Simulation summary

| crystal | symmetry | case | theory | remark | net magnetic moment μ [μ_B/atom] | experimental value |
|---|---|---|---|---|---|---|
| tetragonal Mg2YFe2 | I4/mmm, No. 139 | - | HSE06 | - | 1.0 | - |
| rhombohedral LiCeS2 | R-3m, No. 166 | - | HSE06 | - | 0.2 | - |
| PdNiF6 | R-3 | - | LDA+U | - | 0.2 | saturation moment per atom = 0.177 μB (LiSbF6 type, 4.2 K, magnetization vs 1/H) |
| trigonal CaMgVI6 | P312, No. 149 | +2% equibiaxial strain in (0001), other strain components zero | r2SCANh | - | 0.3 | - |
| Pd3FeAg2 | P4/mmm | - | WC | - | 0.6 | - |
| CaFeO2 | C2/m | - | HSE06 | - | 1.0 | - |
| PdFeOTe | P4/nmm | - | HSE06 | - | 1.1 | - |
| L12 Mn3Ge | Pm-3m, No. 221 | biaxial ε_∥ = -1%, (001) plane | LAK | - | 2.9 | unstrained Mn3Ge (D0_22, I4/mmm): saturation moment per atom = 0.23 μB (298 K, composition Mn3.4Ge) |
| CrSi2 | P4/mmm | - | OFR2 | not the ground state | 0.6 | - |
| cubic MnTiF6 | Fm-3m, No. 225 | uniaxially strained by -1% along [111] | PBEsol+U | - | 0.6 | - |
| tetragonal MnFeZn4 | P4/mmm, No. 123 | - | r2SCAN | - | 1.1 | - |
| tetragonal TaCo3 | I4/mmm, No. 139 | - | r2SCAN+rVV10 | - | 0.7 | - |